DFT results

Q: What does HSE06+D3 give for triclinic Ag₂Mo₂O₇ (remark: of the electrons alone, at long wavelengths)?
A: The refractive index is 2.14 and the birefringence is 0.169.

Task: estimate the revPBE+D3 result for zinc-blende AlAs in F-43m (remark: of the electrons alone, at long wavelengths).
Answer: refractive index 3.01 and birefringence 0.000
Experiment gives it a refractive index of 2.95 (at 850 nm).

Q: What does B3LYP give for Mn₄Nb₂O₉ in P-3c1, no. 165 (remark: of the electrons alone, at long wavelengths)?
A: The refractive index is 2.16 and the birefringence is 0.0851.

Q: What does HSE give for Ca2AlTaO6 in P21/c (remark: of the electrons alone, at long wavelengths)?
A: The refractive index is 1.95 and the birefringence is 0.0119.

Q: What does BLYP give for cubic BaZrO3 in Pm-3m (remark: of the electrons alone, at long wavelengths)?
A: The refractive index is 2.18 and the birefringence is 0.000.

Task: estimate the RPBE result for rhombohedral Sb₂Te₃ (remark: it relaxed far from the starting structure; of the electrons alone, at long wavelengths).
Answer: refractive index 4.41 and birefringence 3.13
Experiment gives it a refractive index of 9 (trigonal).

Q: What does r²SCAN give for aragonite (CaCO₃) (at the r2SCAN+D4 geometry) (remark: of the electrons alone, at long wavelengths)?
A: The refractive index is 1.67 and the birefringence is 0.159.
Experimentally, it has a refractive index of 1.63 (aragonite, at 589 nm, single value) and a size of the birefringence of 0.15 (aragonite, single crystal, at 589 nm).

Q: What does HSEsol give for BaCuB₂O₅ in C2, no. 5 (remark: of the electrons alone, at long wavelengths)?
A: The refractive index is 1.73 and the birefringence is 0.180.